Calculated properties

We ran ωB97M-V//ωB97X-D3(BJ) on the reaction of SiH2INH2 with NH3 to form SiH2(NH2)2 and HI in the gas phase and found that its Eckart tunneling factor at the highest transition state (100 °C) is 1, its Eckart tunneling factor at the highest transition state (200 °C) is 1, its Eckart tunneling factor at the highest transition state (300 °C) is 1 and its Eckart tunneling factor at the highest transition state (400 °C) is 1.
When gaseous Pt(CO)3(NMe3) (name: tricarbonyl(trimethylamine)platinum) is calculated with binary-encounter-Bethe (BEB) theory on Hartree-Fock orbitals with an ωB97M-V threshold (remark: not checked against measurements), the electron-impact ionization rate coefficient (Maxwellian electrons, kT = 2 eV) is 6.7e-16 m³/s, the electron-impact ionization rate coefficient (Maxwellian electrons, kT = 3 eV) is 4.5e-15 m³/s, the electron-impact ionization rate coefficient (Maxwellian electrons, kT = 5 eV) is 2.7e-14 m³/s and the electron-impact ionization rate coefficient (Maxwellian electrons, kT = 10 eV) is 1.5e-13 m³/s.
When vacancy-compensated Ca-doped Pca2₁ ZrO2, Ca on 6.25% of cation sites and vacancies on 3.12% of O sites ((111) film with ε_xx = ε_yy = 0% in the film plane, one Zr30Ca2O62 SQS supercell, homogeneous reversal via space group Pbcm, O atoms traversing the cation planes) is calculated with DFT (PBEsol) (remark: not checked against measurements; the polar phase is strongly distorted), the switching barrier is 152.7 meV per formula unit, the energy of the reversed state relative to the start, with the dopants left in place is 8.3 meV per formula unit and the spontaneous polarization (half the charge switched along c) is 76.5 μC/cm².
When rhodium hopping between interstitial positions in hafnium (Hf) (space group P6_3/mmc) is calculated with PBEsol on r2SCAN geometries (remark: the same calculation in r2SCAN missed its lab check), the energy of the highest saddle above the substitutional guest is 1.83 eV.
When an O atom (bonded to C and Hf) of intact adsorbed Hf(OiPr)4 on clean Mo(110) (coverage = 0.65/nm2) is calculated with r2SCAN ΔSCF on r2SCAN+rVV10 geometries (remark: not checked against measurements), the initial-state part of the O 1s shift (relative to O bonded to C and Hf in gaseous Hf(OiPr)4, after adding the adsorbate-free surface's work function) is 1.44 eV.
We ran r2SCAN meta-GGA on Hf0.5Zr0.5O2 with the tetragonal P42/nmc structure (polar-phase (011) in-plane lattice, ε_∥ = -3%, this phase in its lowest-energy epitaxial orientation, single quasirandom Hf16Zr16O64 supercell) (remark: the same calculation in r2SCAN+rVV10 missed its lab check; the tetragonal cell is distorted, and is tetragonal only on average) and found that its energy relative to the polar Pca21 film is -54.8 meV per formula unit.
When the reaction ZrF4* + SiH3* → ZrF3* + SiH3F* on Si-terminated ZrSi2(021) (axes c < a < b) is calculated with optB88-vdW//rev-vdW-DF2 (remark: the same calculation in rev-vdW-DF2 missed its lab check; the saddle is only one stage's, and another may be higher; DFT didn't follow the whole path), the activation barrier from the separately adsorbed reactants is 1.40 eV.
When technetium substituting for zirconium in monoclinic zirconium dioxide (space group P2_1/c) (N↑ − N↓ equivalent to 2 μB at q = +1 and 3 μB at q = 0) is calculated with DD-r2SCAN (remark: such values missed their lab check), the emission width at 0 K (electron capture at charge +1) is 0.61 eV.
We ran harmonic transition-state theory on r2SCAN+rVV10//rev-vdW-DF2 on the reaction RuCl2(CO)3* + AlH3* → RuCl(CO)3* + AlH3Cl* on Al/Ru-terminated RuAl(110) (remark: the same calculation in rev-vdW-DF2 missed its lab check on barriers; a much lower path may exist; the path's real top is probably higher; only an estimate, as no saddle converged; the slab's lower magnetic state isn't used) and found that its log10 of the forward rate constant in s⁻¹ (200 °C, per site at unit coverages) is -14.1, its log10 of the forward rate constant in s⁻¹ (300 °C, per site at unit coverages) is -9.3, its log10 of the forward rate constant in s⁻¹ (400 °C, per site at unit coverages) is -5.9 and its log10 of the backward rate constant in s⁻¹ (300 °C, per site at unit coverages) is -13.6.
When an O atom (bonded to 2 Ga and 2 Zn; 2.12 Å from the defect) at interstitial H (charge +1; as a hydroxyl; nearest metals Zn at 2.4 Å, Ga at 2.4 Å, Ga at 2.5 Å, Zn at 2.6 Å and Ga at 2.7 Å) in a-Ga-Zn-O (cation ratio Ga:Zn = 2:1) is calculated with r2SCAN meta-GGA (remark: not checked against measurements; a learned potential made the glass; without the cell's charged background, about 0.2 eV higher per unit of positive charge; with the core hole its sign may differ), the initial-state O 1s binding-energy shift (relative to its element's mean in the defect-free film) is -0.18 eV and the initial-state O 1s binding-energy shift (relative to the same atom without the defect) is 0.08 eV.
We ran BEEF-vdW on rescaled rev-vdW-DF2 geometries on a single Sc_Si defect 1.9 Å beneath the Si-terminated NbSi2(10-12) surface (remark: the same calculation in rev-vdW-DF2 missed its lab check on pure metals) and found that its substitution energy (Sc taken from solid Sc, Si returned to solid Si) is 1.50 eV and its segregation energy (from the like site 4.1 Å deep, negative if this site is favored) is 0.21 eV.
When a single Sn adatom on uncoated InAs(110) is calculated with DFT (PBEsol) (remark: the same calculation in r2SCAN+rVV10 missed its lab check on metal adatoms; the adatom is metastable, as it's lower once it enters or rearranges the surface), the adsorption energy from the free atom (negative if bound) is -2.745 eV.